Simulation summary

r²SCAN run on hafnium orthosilicate (HfSiO4) (I4_1/amd, No. 141), vanadium at the Hf position finished: unpaired-spin count for q = +1 = 0.0, unpaired-spin count for q = 0 = 1, unpaired-spin count for q = -1 = 2, unpaired-spin count for q = -2 = 3, local magnetic moment on the V atom in charge state 0, within its PAW sphere = 1.05 Bohr magnetons, local magnetic moment on the V atom in charge state -1, within its PAW sphere = 1.87 Bohr magnetons
r²SCAN run on InAl3As4 (P-43m, No. 215), interstitial N, ordered phase of the alloy (remark: the spin is unsure; a lower state may be missing) finished: unpaired-spin count for q = 0 = 1, unpaired-spin count for q = -1 = 0.0, unpaired-spin count for q = -3 = 0.0, local magnetic moment on the N atom in charge state 0, within its PAW sphere = 0.07 Bohr magnetons
r2SCAN+rVV10 run on rhombohedral molybdenum(IV) sulfide, Sc at the Mo position finished: unpaired-spin count for q = -1 = 0.0, unpaired-spin count for q = -2 = 1, unpaired-spin count for q = -3 = 0.0, local magnetic moment on the Sc atom in charge state -2, within its PAW sphere = 0.05 Bohr magnetons
r²SCAN run on magnesium aluminum oxide spinel, Zr at the Al position (remark: the spin is unsure) finished: unpaired-spin count for q = +1 = 0.0, unpaired-spin count for q = 0 = 1, unpaired-spin count for q = -1 = 2, local magnetic moment on the Zr atom in charge state 0, within its PAW sphere = 0.65 Bohr magnetons, local magnetic moment on the Zr atom in charge state -1, within its PAW sphere = 1.12 Bohr magnetons